Calculated properties

1. MgCo3In2 (No. 123): r2SCAN crystallographic density D_x 7.82 g/cm^3
2. Ca2Ni3AlP4 (No. 115): r2SCAN crystallographic density D_x 4.51 g/cm^3
3. InTa4Se4S4 (F-43m): r2SCAN crystallographic density D_x 7.42 g/cm^3
4. C7H13BF3N (No. 11): r²SCAN+rVV10 crystallographic density D_x 1.56 g/cm^3
5. Ba3SrNb2O9 (No. 194): r2SCAN crystallographic density D_x 5.53 g/cm^3
6. Cs2P3 (No. 69): r²SCAN+rVV10 crystallographic density D_x 3.40 g/cm^3
7. V2CoPt9 (No. 123): r2SCAN crystallographic density D_x 18.1 g/cm^3
8. BiTeSe3 (P21/m): r²SCAN+rVV10 crystallographic density D_x 6.12 g/cm^3
9. Pb2TiO4 (No. 62): r2SCAN crystallographic density D_x 7.02 g/cm^3
10. Ba2MnRuO6 (No. 12): r²SCAN+U crystallographic density D_x 6.56 g/cm^3
11. La5Ge3 (No. 193): r2SCAN crystallographic density D_x 6.17 g/cm^3
12. BaSrYNbO6 (No. 2): r2SCAN crystallographic density D_x 5.71 g/cm^3
13. Ti3N2 (No. 164): r2SCAN crystallographic density D_x 5.06 g/cm^3
14. TiS3 (No. 63): r²SCAN+rVV10 (remark: elastically unstable) crystallographic density D_x 3.17 g/cm^3 [measured: TiS3 (phase not stated): density = 3.21 g/cm³ (powder, monoclinic)]
15. BaMoO3 (No. 8): r²SCAN+U crystallographic density D_x 6.41 g/cm^3 [measured: BaMoO3 (perovskite type, Pm-3m): density = 7.079 g/cm³ (X-ray cell volume)]
16. LaNiIrO6 (No. 149): r²SCAN+U (remark: elastically unstable) crystallographic density D_x 6.89 g/cm^3
17. GaNb4Se8 (No. 216): r2SCAN crystallographic density D_x 6.17 g/cm^3
18. YMg5Au6 (P2/m): r2SCAN crystallographic density D_x 10.3 g/cm^3
19. V3Pd (Cmmm): r2SCAN crystallographic density D_x 7.81 g/cm^3
20. CoRh4Ga5 (No. 123): r2SCAN crystallographic density D_x 10.3 g/cm^3
21. pyrochlore Cu2Hg2SF6: r2SCAN crystallographic density D_x 7.23 g/cm^3
22. HoAsS (No. 62): r2SCAN crystallographic density D_x 7.38 g/cm^3
23. Sr2La3Co4FeO15 (R3m): r²SCAN+U crystallographic density D_x 6.60 g/cm^3
24. ScRh3Sn2 (No. 164): r2SCAN (remark: elastically unstable) crystallographic density D_x 9.79 g/cm^3
25. MnScF5 (No. 15): r²SCAN+U (remark: elastically unstable) crystallographic density D_x 3.26 g/cm^3
26. LaPt2Ga2 (No. 129): r2SCAN (remark: elastically unstable) crystallographic density D_x 11.4 g/cm^3
27. LaAu2Sn2 (No. 11): r2SCAN crystallographic density D_x 10.4 g/cm^3
28. Ba2MnPd4As3 (No. 115): r2SCAN crystallographic density D_x 7.73 g/cm^3
29. GaTa4Te8 (F-43m): r²SCAN+rVV10 crystallographic density D_x 8.73 g/cm^3
30. CaV3O(PO4)3 (No. 4): r²SCAN+U crystallographic density D_x 3.41 g/cm^3
31. La3FeBi (R3m): r²SCAN+rVV10 crystallographic density D_x 7.88 g/cm^3
32. RhAuZn2 (No. 123): r2SCAN (remark: elastically unstable) crystallographic density D_x 12.4 g/cm^3